Simulation summary

compound, symmetry, system, theory, remark, result
SiO2 on Si3N4, -, Si atom (bonded to 4 O at 1.58 to 1.75 Å; 2.6 Å from the defect's centre; 1.2 Å into the amorphous SiO2 from the interface) at an O vacancy (charge +2; 2.7 Å into the amorphous SiO2 from the interface) in a stack, HSE06 ΔSCF, atoms' shifts narrowly missed their lab check; one small model of the interface; the frozen core made Si's shifts 12% too large in test molecules; includes this model's interface dipole, E_B − ⟨E_B⟩ for Si 2p (average taken inside the amorphous Si3N4 without the defect) 3.84 eV
Ni(CH3NC(CH3)NCH2)(Me-amd) adsorbed on Ni-terminated δ-Ni2Si(100) (axes b < a < c), -, "Me-amd: N,N'-dimethylacetamidinate", optB88-vdW//rev-vdW-DF2, the same calculation in rev-vdW-DF2 missed its lab check, "ΔE_form (ref. Ni(s), CH4(g), NH3(g), H2(g)) 6.29 eV"
clean GaN (10-10) facet, -, "reaction N2H4(g) → NH2* + NH2* (dissociative adsorption; NH2 goes to the Ga atom and NH2 to the N atom) at two top atoms that surface each other across a trough (bare Ga and bare N), surface supercell of 1.32 nm²", transition-state theory on r2SCAN+rVV10, this method missed its lab check on barriers, log10 of the reaction rate per free site in s⁻¹ from the gas at 1 Torr and 700 °C 0.7; log10 of the reaction rate per free site in s⁻¹ from the gas at 1 Torr and 900 °C 1.0; log10 of the reaction rate per free site in s⁻¹ from the gas at 1 Torr and 1100 °C 1.3; log10 of the rate constant in s⁻¹ from the adsorbed state at 700 °C 2.1; log10 of the rate constant in s⁻¹ from the adsorbed state at 900 °C 4.3; log10 of the rate constant in s⁻¹ from the adsorbed state at 1100 °C 5.8
low-k organosilicate glass (SiCOH) with a 1:3 CH3:Si ratio (Si30C10O55H30 supercell), -, "one CH4 molecule, at the transition state in the bottleneck of one cell, centered 1.53 Å from the nearest atom of the unperturbed glass, shortest contact H···H 2.12 Å", r2SCAN+rVV10, the glass is a bond-switching model; a lower path may be missing, "guest harm. vib. freq. (7th highest, glass fixed) 1340 cm^-1; guest harm. vib. freq. (8th highest, glass fixed) 1320 cm^-1; guest harm. vib. freq. (9th highest, glass fixed) 1320 cm^-1; guest harm. vib. freq. (10th highest, glass fixed) 360 cm^-1; guest harm. vib. freq. (11th highest, glass fixed) 280 cm^-1; guest harm. vib. freq. (12th highest, glass fixed) 250 cm^-1"
In1 Sb1, "F-43m, #216", "Sb_In at the (111) intrinsic stacking fault, charge state 0", r2SCAN (VASP), -, "defect relaxation volume away from the fault, in the bulk-like region 14.8 Å³"
the reaction Hf(N(CH3)2)2* → Hf(CH3NCH2)(N(CH3)2)* + H* on Si-terminated HfSi(210) (axes b < c < a), -, -, r2SCAN+rVV10//rev-vdW-DF2, "the same calculation in rev-vdW-DF2 missed its lab check; the barrier may be too low, as DFT didn't follow the whole path", activation energy from the adsorbed reactant 0.69 eV
"indium gallium oxide (amorphous, 1 In per 1 Ga)", -, "O atom (bonded to 2 In and 2 Ga; 3.45 Å from the defect) at an O vacancy holding two H (charge +2; as one H on metal and a hydroxyl; the missing O was bonded to 1 In and 2 Ga; nearest metals Ga at 1.6 Å, In at 2.1 Å, Ga at 2.7 Å, Ga at 3.0 Å and In at 3.2 Å)", HSE06 on r2SCAN geometries, such values missed their lab check; a learned potential made the glass, ¹⁷O quadrupolar coupling constant C_Q 2.85 MHz
Mo5 Si3, "I4/mcm, #140", "molybdenum vacancy defect, Wyckoff position 16k, occupied by Mo", PBEsol + defect scattering theory, not checked against measurements, Tr(Δρ_0)/(3c) (c → 0) 48.2 μΩ cm per at.%